First-principles data

formula	space group	functional	result
AlRhZr	P-62m, no. 189	r2SCAN	⟨q_Bader⟩(Zr) 1.58 e; ⟨q_Bader⟩(Rh) -2.81 e; ⟨q_Bader⟩(Al) 1.23 e
CuNaRb2Br5	Cmc2_1, no. 36	r2SCAN+U+rVV10	⟨q_Bader⟩(Rb) 0.84 e; ⟨q_Bader⟩(Na) 0.87 e; ⟨q_Bader⟩(Cu) 0.77 e; ⟨q_Bader⟩(Br) -0.66 e